Relaxed structures from a DFT study of HBr adsorbed on Ge(100)-(2×1), with one SH and one H on each dimer, and every SH on the same side of the row

They can include metastable forms and reference structures, such as a clean host or a free molecule. Learned potentials proposed many of the starting structures, and made any amorphous part.

A slab (BrGe56H25S4), relaxed in r2SCAN+rVV10 with the first 32 atoms held:
86
Lattice="11.3135 0 0 0 11.3135 0 0 0 29" pbc="T T F"
H 3.677 0.849 5.008
H 9.332 0.846 5.002
H 4.809 1.98 5.006
H 10.468 1.982 5.001
H 0.847 3.673 5.001
H 6.505 3.678 5.008
H 1.982 4.81 5.002
H 7.637 4.81 5.006
H 3.675 6.502 5
H 9.333 6.506 5.008
H 4.812 7.638 5.001
H 10.465 7.64 5.005
H 0.85 9.334 5.009
H 6.503 9.33 5.001
H 1.98 10.467 5.006
H 7.641 10.466 5
Ge 2.828 0 5.938
Ge 8.485 0 5.938
Ge 0 2.828 5.938
Ge 5.657 2.828 5.938
Ge 2.828 5.657 5.938
Ge 8.485 5.657 5.938
Ge 0 8.485 5.938
Ge 5.657 8.485 5.938
Ge 1.414 1.414 7.353
Ge 7.071 1.414 7.353
Ge 4.243 4.243 7.353
Ge 9.899 4.243 7.353
Ge 1.414 7.071 7.353
Ge 7.071 7.071 7.353
Ge 4.243 9.899 7.353
Ge 9.899 9.899 7.353
Ge 11.293 0.022 8.763
Ge 2.807 2.848 8.76
Ge 8.508 2.807 8.756
Ge 0.022 5.634 8.757
Ge 5.635 5.681 8.762
Ge 2.848 8.466 8.757
Ge 8.461 8.508 8.759
Ge 5.677 11.292 8.758
Ge 4.243 1.412 10.089
Ge 7.074 4.241 10.083
Ge 9.899 7.07 10.081
Ge 1.42 9.902 10.091
Ge 9.896 1.416 10.255
Ge 1.412 4.239 10.252
Ge 4.238 7.077 10.252
Ge 7.067 9.901 10.253
Ge 5.667 2.822 11.446
Ge 8.495 5.648 11.449
Ge 0.005 8.477 11.444
Ge 2.843 11.303 11.464
Ge 8.472 0.01 11.712
Ge 11.308 2.831 11.716
Ge 2.82 5.662 11.704
Ge 5.645 8.497 11.715
Ge 1.499 1.339 12.996
Ge 6.975 1.487 13.021
Ge 4.314 4.163 12.978
Ge 9.825 4.325 13.023
Ge 7.146 6.997 12.98
Ge 1.327 7.144 13.007
Ge 9.971 9.821 12.98
Ge 4.172 9.986 13.046
Ge 6.203 5.109 14.232
Ge 9.009 7.96 14.244
Ge 0.539 10.768 14.237
Ge 5.129 0.537 14.32
Ge 3.346 2.321 14.268
Ge 7.968 3.338 14.27
Ge 10.788 6.184 14.289
Ge 2.309 8.982 14.278
H 8.307 3 15.729
H 11.15 5.832 15.738
H 2.64 8.584 15.721
H 5.537 0.183 15.752
S 2.553 3.042 16.229
H 4.923 6.564 16.169
S 11.266 0.192 16.296
S 8.407 8.745 16.258
S 5.788 5.561 16.409
H 3.65 3.775 16.517
H 7.809 7.6 16.651
H 10.694 10.347 16.683
H 1.887 11.062 17.284
Br 3.17 10.688 17.871

A slab (BrGe56H25S4), relaxed in r2SCAN+rVV10 with the first 32 atoms held:
86
Lattice="11.3135 0 0 0 11.3135 0 0 0 29" pbc="T T F"
H 3.677 0.849 5.008
H 9.332 0.846 5.002
H 4.809 1.98 5.006
H 10.468 1.982 5.001
H 0.847 3.673 5.001
H 6.505 3.678 5.008
H 1.982 4.81 5.002
H 7.637 4.81 5.006
H 3.675 6.502 5
H 9.333 6.506 5.008
H 4.812 7.638 5.001
H 10.465 7.64 5.005
H 0.85 9.334 5.009
H 6.503 9.33 5.001
H 1.98 10.467 5.006
H 7.641 10.466 5
Ge 2.828 0 5.938
Ge 8.485 0 5.938
Ge 0 2.828 5.938
Ge 5.657 2.828 5.938
Ge 2.828 5.657 5.938
Ge 8.485 5.657 5.938
Ge 0 8.485 5.938
Ge 5.657 8.485 5.938
Ge 1.414 1.414 7.353
Ge 7.071 1.414 7.353
Ge 4.243 4.243 7.353
Ge 9.899 4.243 7.353
Ge 1.414 7.071 7.353
Ge 7.071 7.071 7.353
Ge 4.243 9.899 7.353
Ge 9.899 9.899 7.353
Ge 11.294 0.018 8.761
Ge 8.506 2.807 8.757
Ge 2.808 2.853 8.759
Ge 0.024 5.635 8.759
Ge 5.63 5.679 8.76
Ge 2.847 8.466 8.759
Ge 8.466 8.505 8.759
Ge 5.676 11.294 8.759
Ge 4.241 1.419 10.089
Ge 7.066 4.24 10.082
Ge 9.905 7.071 10.087
Ge 1.414 9.897 10.095
Ge 9.904 1.417 10.248
Ge 7.067 9.894 10.245
Ge 1.423 4.249 10.256
Ge 4.232 7.068 10.254
Ge 8.484 5.652 11.438
Ge 2.833 0.001 11.456
Ge 5.66 2.826 11.46
Ge 0.019 8.465 11.464
Ge 0.005 2.838 11.704
Ge 2.82 5.668 11.736
Ge 5.644 8.483 11.702
Ge 8.483 11.312 11.69
Ge 1.484 1.339 13.006
Ge 7.004 1.477 12.997
Ge 4.324 4.173 13.022
Ge 9.831 4.331 12.989
Ge 7.136 6.989 12.983
Ge 9.974 9.823 12.972
Ge 4.158 9.969 13.007
Ge 1.331 7.147 13.066
Ge 3.393 2.263 14.244
Ge 8.006 3.318 14.242
Ge 8.991 7.972 14.231
Ge 5.163 0.493 14.262
Ge 6.245 5.083 14.257
Ge 10.751 6.185 14.289
Ge 2.301 9.032 14.293
Ge 0.51 10.789 14.256
H 5.505 0.157 15.72
H 8.354 2.977 15.698
H 11.035 5.793 15.741
H 2.689 8.736 15.745
S 8.363 8.744 16.241
S 11.237 0.208 16.287
S 2.864 2.692 16.414
H 4.866 6.121 16.422
S 5.996 5.383 16.472
H 7.775 7.59 16.621
H 10.573 10.397 16.624
H 4.111 3.111 16.718
H 2.424 4.678 16.714
Br 2.302 6.101 17.13
